First-principles data

According to r²SCAN, LaFeSbO6 in P1 has a density of 5.78 g/cc, a formation energy with respect to competing phases of 10 meV per atom and an atomisation energy per atom of 5.31 eV/atom.

At the r²SCAN+U level, Ba8Mn13Pd3O40 in P2/m shows a density of 5.53 g/cc and a formation energy with respect to competing phases of 23 meV per atom.

At the PBE level, LaIrGa2 in Cmcm (non-spin-polarized) shows a density of 9.51 g/cc, an atomisation energy per atom of 4.91 eV/atom and a density of states at the Fermi energy of 0.67 per eV per atom.

At the r²SCAN+rVV10 level, TiO(OH)2 in Cm shows a density of 2.84 g/cc, a formation energy with respect to competing phases of 50 meV per atom and an atomisation energy per atom of 5.20 eV/atom.